crystal & space group & method & remark & energy of formation [eV per atom] \\
\hline
Sn$_{2}$Si$_{3}$C$_{4}$Ge & Cm & DFT (r2SCAN) & - & 0.43 \\
SnFe$_{3}$ & Fm$\bar{3}$m & DFT (PBE) & - & 0.08 \\
SnMoSe2Te2 & P-6m2 & DFT-LDA & doubtful: it includes the strain energy of another functional's geometry & -0.29 \\
Ga$_{2}$CGe & P6$_{3}$/mmc & DFT (PBE) & - & 0.51 \\
Zn$_{4}$HgTe$_{5}$ & I$\bar{4}$ & LAK & doubtful: it includes the strain energy of another functional's geometry & -0.48 \\
NiPdPtFe$_{3}$ & Pmm2 & PET-OMat-S (machine-learned potential) & - & -0.11 \\
ZrOSe & I-4m2 & BLYP & doubtful: it includes the strain energy of another functional's geometry & -1.85 \\
MoZrSi & P$\bar{6}$2m & DFT (PBEsol) & - & -0.70 \\